MS1 predicts that TiNiZn5 [P4/mmm] (+0.8% (001) biaxial strain) has an electronic DOS in a window of about ±0.2 eV centered on the Fermi energy of 0.421 states/eV per atom.
MACE-MPA-0 (machine-learned potential) gives SrO4 [C2/c] (remark: doubtful: it relaxed to a cell whose proportions differ from the given one's by over 8%) a volume of 13.0 Å3/atom.